At the PBEsol level, ordered CdS0.5Se0.5 in #115 (-1.6% biaxial strain in the (001) plane) shows an electron effective mass of 0.07 m_e.
According to PBEsol, Ag2H in #164 has an average volume per atom of 12.1 Å³ per atom.